At the PET-OMAD-S (machine-learned potential) level, tetragonal HfTiZr₂O₈ (No. 111) (-3% uniaxial strain along [001]) shows an E(ε) − E(0) of 9.574 meV atom⁻¹ and a uniaxial stress σ (positive in tension) of -9.822 GPa. At the DFT-r2SCAN level, monoclinic Zr₄GeSb₇ (No. 6) (+1.6% biaxial strain in the (001) plane, other dimensions held) (remark: doubtful: two programs disagree under PBEsol) shows an E(ε) − E(0) of 8.070 meV atom⁻¹.